{"compound": "molecular O2 at an interstitial site in a-InGaZnO4", "system": "at a site beside a void where it rests at charge 0 as a triplet O2 molecule, with O bonded to Zn at 2.47 Å, and O bonded to In at 2.52 Å, In at 2.59 Å", "method": "r2SCAN", "remark": "a learned potential made the glass; not checked against measurements, and a related check on crystals missed; one site in one model", "transition level below conduction band (0/-2) [eV]": 0.51, "transition level below conduction band (0/-1) [eV]": 0.68, "transition level below conduction band (-1/-2) [eV]": 0.35}